Calculated properties

crystal & symmetry & case & theory & G₀W₀ margin of the topological class [eV] & signed inversion gap at the G0W0 level (negative when bands are inverted) [eV] \\
\hline
CdIn$_2$GeAs$_4$ & I$\bar{4}$2m & start: HSE06 & G₀W₀@HSE06 with spin-orbit coupling & 0.46 & 0.46 \\